Simulation summary

At the r2SCAN meta-GGA level, intermetallic Cu<sub>6</sub>ZnSn (I4<sub>1</sub>/amd, No. 141) shows a mass density of 9.05 g/cm³, a decomposition energy (negative if stable) of 43 meV atom⁻¹, an E<sub>coh</sub> of 3.51 eV per atom and a DOS(E<sub>F</sub>) of 0.26 per eV per atom.
At the r2SCAN meta-GGA level, the lanthanum yttrium magnesium oxide LaYMgO<sub>4</sub> (P2<sub>1</sub>/c, No. 14) shows a mass density of 5.34 g/cm³, a decomposition energy (negative if stable) of 140 meV atom⁻¹ and an E<sub>coh</sub> of 6.43 eV per atom.
At the r2SCAN meta-GGA level, Ta3N4 (Cmcm) shows a mass density of 13.13 g/cm³, a decomposition energy (negative if stable) of 117 meV atom⁻¹, an E<sub>coh</sub> of 7.34 eV per atom and a DOS(E<sub>F</sub>) of 0.29 per eV per atom.
At the r2SCAN meta-GGA level, intermetallic V<sub>3</sub>Mn (R-3m, No. 166) shows a mass density of 6.66 g/cm³, a decomposition energy (negative if stable) of 38 meV atom⁻¹, an E<sub>coh</sub> of 4.38 eV per atom and a DOS(E<sub>F</sub>) of 0.77 per eV per atom.
According to r2SCAN+rVV10, YNbPd2Se5 (C2) has a mass density of 6.48 g/cm³, a decomposition energy (negative if stable) of 85 meV atom⁻¹, an E<sub>coh</sub> of 4.73 eV per atom and a DOS(E<sub>F</sub>) of 0.30 per eV per atom.
According to r2SCAN meta-GGA, the lithium nickel boride LiNiB (P2<sub>1</sub>/c, No. 14) has a mass density of 4.04 g/cm³, an E<sub>coh</sub> of 4.50 eV per atom and a DOS(E<sub>F</sub>) of 0.26 per eV per atom.
According to r2SCAN+rVV10, C5H4 (P21/m) has a mass density of 1.89 g/cm³, a decomposition energy (negative if stable) of 64 meV atom⁻¹ and an E<sub>coh</sub> of 5.40 eV per atom.
According to r2SCAN+U, the indium molybdenum oxide In<sub>2</sub>MoO<sub>5</sub> (P2<sub>1</sub>/c, No. 14) has a mass density of 6.94 g/cm³ and a decomposition energy (negative if stable) of 78 meV atom⁻¹.
At the r2SCAN meta-GGA level, intermetallic Mn<sub>2</sub>Pt (P4/mmm, No. 123) shows a mass density of 11.51 g/cm³, a decomposition energy (negative if stable) of 11 meV atom⁻¹, an E<sub>coh</sub> of 4.61 eV per atom and a DOS(E<sub>F</sub>) of 0.32 per eV per atom.
At the r2SCAN meta-GGA level, T′-phase Nd2CuO4 shows a mass density of 7.22 g/cm³ and a decomposition energy (negative if stable) of -17 meV atom⁻¹. Experiment gives Nd2CuO4 (I4/mmm) a density of 7.3 g/cm³ (tetragonal).
According to r2SCAN meta-GGA, Fe5Al (Cmmm) has a mass density of 7.07 g/cm³, a decomposition energy (negative if stable) of 20 meV atom⁻¹, an E<sub>coh</sub> of 4.60 eV per atom and a DOS(E<sub>F</sub>) of 0.68 per eV per atom.
At the r2SCAN meta-GGA level, VCoPd5Te2 (I4mm) shows a mass density of 9.33 g/cm³, a decomposition energy (negative if stable) of 80 meV atom⁻¹, an E<sub>coh</sub> of 4.07 eV per atom and a DOS(E<sub>F</sub>) of 0.68 per eV per atom.
At the DFT (PBEsol) level, HfTa2N4H2 (P-3m1) shows a mass density of 11.44 g/cm³ and a decomposition energy (negative if stable) of 22 meV atom⁻¹.
According to r2SCAN meta-GGA, the yttrium magnesium oxide Y<sub>2</sub>MgO<sub>4</sub> (P6<sub>3</sub>/mmc, No. 194) has a mass density of 4.84 g/cm³, a decomposition energy (negative if stable) of 103 meV atom⁻¹ and an E<sub>coh</sub> of 6.56 eV per atom.
At the r2SCAN+rVV10 level, YbYI5 (C2/m) shows a mass density of 5.21 g/cm³, a decomposition energy (negative if stable) of 10 meV atom⁻¹ and an E<sub>coh</sub> of 3.64 eV per atom.
According to r2SCAN meta-GGA, HfAlC (P63mc) has a mass density of 8.77 g/cm³, a decomposition energy (negative if stable) of 317 meV atom⁻¹, an E<sub>coh</sub> of 6.28 eV per atom and a DOS(E<sub>F</sub>) of 0.65 per eV per atom.
According to r2SCAN meta-GGA, the aluminum boride Al<sub>3</sub>B<sub>2</sub> (P-3m1, No. 164) has a mass density of 2.91 g/cm³, a decomposition energy (negative if stable) of 28 meV atom⁻¹, an E<sub>coh</sub> of 4.64 eV per atom and a DOS(E<sub>F</sub>) of 0.22 per eV per atom.
According to r2SCAN meta-GGA, Mn5Al2Si3 (P21) has a mass density of 5.40 g/cm³, a decomposition energy (negative if stable) of 72 meV atom⁻¹, an E<sub>coh</sub> of 4.01 eV per atom and a DOS(E<sub>F</sub>) of 0.37 per eV per atom.
According to r2SCAN meta-GGA, the barium manganese arsenide BaMn<sub>2</sub>As<sub>2</sub> (I4/mmm, No. 139) has a mass density of 5.64 g/cm³, a decomposition energy (negative if stable) of -183 meV atom⁻¹ and an E<sub>coh</sub> of 3.84 eV per atom.
At the r2SCAN+rVV10 level, Ga<sub>2</sub>O<sub>5</sub>Se (P-1, No. 2) shows a mass density of 5.24 g/cm³, a decomposition energy (negative if stable) of 34 meV atom⁻¹ and an E<sub>coh</sub> of 4.47 eV per atom.
At the r2SCAN meta-GGA level, the calcium lanthanum oxide Ca<sub>2</sub>La<sub>2</sub>O<sub>5</sub> (P2<sub>1</sub>/c, No. 14) shows a mass density of 5.06 g/cm³, a decomposition energy (negative if stable) of 61 meV atom⁻¹ and an E<sub>coh</sub> of 6.33 eV per atom.
According to r2SCAN+rVV10, Cu4WSe5 (P-1) has a mass density of 6.45 g/cm³, a decomposition energy (negative if stable) of 35 meV atom⁻¹, an E<sub>coh</sub> of 4.12 eV per atom and a DOS(E<sub>F</sub>) of 0.04 per eV per atom.
According to r2SCAN+rVV10, the scandium cobalt nickel arsenide ScCoNi<sub>3</sub>As<sub>4</sub> (Pm, No. 6) has a mass density of 7.35 g/cm³, a decomposition energy (negative if stable) of 81 meV atom⁻¹, an E<sub>coh</sub> of 4.53 eV per atom and a DOS(E<sub>F</sub>) of 0.44 per eV per atom.
At the r2SCAN meta-GGA level, intermetallic Fe<sub>2</sub>Co<sub>3</sub>Sn (P4/nmm, No. 129) shows a mass density of 8.88 g/cm³, a decomposition energy (negative if stable) of 54 meV atom⁻¹, an E<sub>coh</sub> of 4.55 eV per atom and a DOS(E<sub>F</sub>) of 0.15 per eV per atom.